{"formula": "orthorhombic GaMg₂AgS₄", "sg": "Pmn2₁", "xc": "G₀W₀@r²SCAN (with r²SCAN's spin-orbit coupling added)", "calculated smallest direct gap from G0W0 with spin-orbit coupling [eV]": 3.90, "lowest direct bandgap relative to the fundamental bandgap (one-shot GW with spin-orbit interaction) [eV]": 0.00}
{"formula": "AgZnGaSe3", "sg": "I-42d", "xc": "HSE06+D3", "calculated electronic band gap [eV]": 1.7}
{"formula": "monoclinic Ag₃Pd₆Ge(101̄) surface", "sg": "P2₁/m", "xc": "DFT-r2SCAN", "surface formation energy [J/m2]": 1.3}
{"formula": "Ca4In6O13", "sg": "Iba2", "xc": "HSE06 with spin-orbit coupling where it matters, at 300 K", "conduction-band DOS effective mass from HSE06 [m_0]": 0.35}
{"formula": "orthorhombic Ti₂Ge₃(021) surface", "sg": "Cmce", "xc": "DFT-r2SCAN", "E_vac − EF [eV]": 4.1}
{"formula": "trigonal Cd₂MgO₃", "sg": "P3̄m1", "xc": "derived from HSE06, and from the study of self-trapping (r²SCAN, with the carrier's self-interaction removed), with any spin-orbit correction", "calculated Eg (incl. any SOC shift) − STH level depth [eV]": 1.30}
{"formula": "tetragonal AlZn₂AgSe₄", "sg": "I4̄", "xc": "DFT-r2SCAN", "compression modulus [GPa]": 63}
{"formula": "rhombohedral Zr₁₆Bi₁₅SbO₅₆", "sg": "R3̄m", "xc": "DFT-r2SCAN", "remark": "with spin-orbit coupling", "energy relative to the most stable decomposition products [meV atom⁻¹]": 98}